DFT results

formula & symmetry & system & functional & remark & result & measured \\
\hline
Al$_{4}$NP$_{2}$As & Pmm2 & germanium atom occupying an aluminum lattice site (GeAl) (site 2 of 4), 1 in 16 & BLYP+D3 & - & theoretical largest E$_{g}$ near the Fermi energy 0.802 eV; theoretical HOMO-LUMO energy gap ΔE$_{HL}$ 0.000 eV & - \\
CoAsS & P213 & P substituting for S, 12.5% P & DFT-r2SCAN & - & theoretical largest E$_{g}$ near the Fermi energy 0.850 eV; theoretical HOMO-LUMO energy gap ΔE$_{HL}$ 0.000 eV & undoped CoAsS (cobaltite, Pca21): band gap 0.75 eV (298 K) \\
Mg$_{2}$SnSiN$_{4}$ & I$\bar{4}$2m & aluminum atom occupying a silicon lattice site (AlSi), 1 in 5 & DFT (LDA) & - & theoretical largest E$_{g}$ near the Fermi energy 1.429 eV; theoretical HOMO-LUMO energy gap ΔE$_{HL}$ 0.000 eV & - \\
Ge$_{11}$Si & Pm & neutral vacant germanium site (VGe) (site 3 of 11), 48-atom cell & DFT-HSE06 & - & theoretical largest E$_{g}$ near the Fermi energy 0.221 eV; theoretical HOMO-LUMO energy gap ΔE$_{HL}$ 0.000 eV & - \\
Sr$_{2}$CuO$_{2}$Cl & R$\bar{3}$m & sulfur atom occupying a chlorine lattice site (SCl), 1 in 4 & DD-r2SCANH & doubtful: the run may have ended in a false, metastable or unconverged electronic or spin state & theoretical largest E$_{g}$ near the Fermi energy 3.644 eV; theoretical HOMO-LUMO energy gap ΔE$_{HL}$ 0.000 eV; largest single-site spin moment (m$_{max}$) 0.366 μB & - \\
Mg$_{2}$Y$_{3}$CrS$_{8}$ & R$\bar{3}$m & arsenic atom occupying a sulfur lattice site (AsS) (next to 1 Mg and 3 Y), 1 in 16 & HSEsol & doubtful: the moment doesn't fit the electron count, so bands are partly filled on this k-mesh & theoretical largest E$_{g}$ near the Fermi energy 0.815 eV; theoretical HOMO-LUMO energy gap ΔE$_{HL}$ 0.000 eV; net magnetic moment of the simulation cell (spin only) 6 μB; largest single-site spin moment (m$_{max}$) 3.079 μB & - \\
2H-CuAlO2 & P63/mmc & H substituting for O, 1 in 16 & DFT-r2SCAN & - & theoretical largest E$_{g}$ near the Fermi energy 1.997 eV; theoretical HOMO-LUMO energy gap ΔE$_{HL}$ 0.000 eV & - \\
Cs$_{2}$SrCdCl$_{6}$ & Fm$\bar{3}$m & - & DD-r2SCANH & - & theoretical largest E$_{g}$ near the Fermi energy 7.718 eV; theoretical HOMO-LUMO energy gap ΔE$_{HL}$ 7.718 eV & - \\
Zn$_{2}$AlNO$_{2}$ & Cmc2$_{1}$ & gallium atom occupying a zinc lattice site (GaZn), 1 in 12 & DFT-HSE06 & - & theoretical largest E$_{g}$ near the Fermi energy 2.976 eV; theoretical HOMO-LUMO energy gap ΔE$_{HL}$ 0.000 eV & - \\
InGa$_{3}$Al$_{2}$P$_{6}$ & Pmm2 & - & PBEsol+D3(BJ) & - & theoretical largest E$_{g}$ near the Fermi energy 1.374 eV; theoretical HOMO-LUMO energy gap ΔE$_{HL}$ 1.374 eV & - \\
ZnO (zinc(II) oxide) & R3m & - & DD-r2SCANH & - & theoretical largest E$_{g}$ near the Fermi energy 3.233 eV; theoretical HOMO-LUMO energy gap ΔE$_{HL}$ 3.233 eV & ZnO (P63mc): band gap 3.34 eV \\
KCuH$_{2}$ & I$\bar{4}$2d & - & mBJ & - & theoretical largest E$_{g}$ near the Fermi energy 2.880 eV; theoretical HOMO-LUMO energy gap ΔE$_{HL}$ 2.880 eV & - \\